Simulation summary

Task: estimate the HSE06 hybrid DFT result for BaYBS4 (C2/m) (on the lattice of BaBiBS4).
Answer: calculated band gap 2.7 eV

Q: What does r2SCAN meta-GGA give for Y5RuAl4 (P4/mmm)?
A: The calculated band gap is 0.0 eV.